PET-MAD-S 1.6 (machine-learned potential) gives monoclinic ordered GeS0.5Te0.25Se0.25 (space group Pc) (remark: doubtful: it includes the strain energy of another functional's geometry) an E_mix (ref. Ge2SSe and Ge2STe, both Pmn21) of 5.649 meV per atom. revPBE gives monoclinic ordered GeS0.5Te0.375Se0.125 (space group Cm) (remark: doubtful: it includes the strain energy of another functional's geometry) an E_mix (ref. Ge2SSe and Ge2STe, both Pmn21) of 2.974 meV per atom. rev-vdW-DF2 predicts that monoclinic ordered GeS0.5Te0.125Se0.375 (space group Cm) has an E_mix (ref. Ge2SSe and Ge2STe, both Pmn21) of 5.964 meV per atom and a direction-averaged hole mass m_h (harmonic mean) of 0.308 m_e.